According to Boltzmann transport in two models of scattering (r2SCAN's bands fitted to HSE06's, with spin-orbit coupling), beta-MoGe<sub>2</sub> (I4/mmm, #139) has a two-signed Seebeck coefficient at 600 K of 11 μV K⁻¹.
At the Boltzmann transport in two models of scattering (r2SCAN's bands fitted to HSE06's, with spin-orbit coupling) level, AuSbTe (C2/c, #15) (temperature: 600, bands: hse06, doping: 19) shows a two-signed Seebeck coefficient at 600 K of 0.0 μV K⁻¹.
At the Boltzmann transport in two models of scattering (r2SCAN's bands fitted to HSE06's, with spin-orbit coupling) level, WSi<sub>2</sub> (Cccm, #66) shows a two-signed Seebeck coefficient at 600 K of 66 μV K⁻¹.
According to Boltzmann transport in two models of scattering (r2SCAN's bands fitted to HSE06's, with spin-orbit coupling), Sr<sub>2</sub>GeI<sub>2</sub> (C2/m, #12) (temperature: 600, bands: hse06, doping: 19) has a two-signed Seebeck coefficient at 600 K of 410 μV K⁻¹.